DFT results

Task: estimate the HSE06 result for CuYMgP<sub>2</sub> [Cm, No. 8].
Answer: mean atomic volume 19.0 Å³/atom

Task: estimate the optB88-vdW result for Al<sub>2</sub>InSc<sub>2</sub>N<sub>5</sub> [C2/m, No. 12].
Answer: harmonic average of the effective mass of holes over crystal directions 0.603 mₑ

Q: What does PET-OMAD-S (machine-learned potential) give for Pt<sub>2</sub>SSe [P-4m2, No. 115]?
A: The second-order elastic constant C<sub>44</sub> is 19.48 GPa, the VRH Poisson's ratio is 0.404, the isotropic aggregate V<sub>P</sub> is 3.726 km s⁻¹, the aggregate shear-wave velocity V<sub>S</sub> is 1.495 km s⁻¹ and the elastic Debye temperature θ<sub>D</sub> is 186.5 K.

Task: estimate the PET-OMAD-S (machine-learned potential) result for Cu<sub>2</sub>SrSiS<sub>4</sub> [I-42m, No. 121].
Answer: bulk modulus B 62 GPa